DFT results

| Crystal | Case | Method | Remark | ¹⁷O NMR quadrupolar coupling parameter C_Q [MHz] |
|---|---|---|---|---|
| InGaZnO4 in the amorphous state | O atom (bonded to 1 In, 1 Ga and 1 Zn; to 2 In, 1 Ga and 1 Zn without the defect; 2.86 Å from the defect) at interstitial H (charge -1; as H on metal; nearest metals In at 1.9 Å, In at 2.0 Å, Zn at 3.3 Å, Zn at 3.3 Å and Ga at 3.3 Å) | LAK on r2SCAN geometries | such values missed their lab check; a learned potential made the glass; usually not the lowest form at this charge | 4.52 |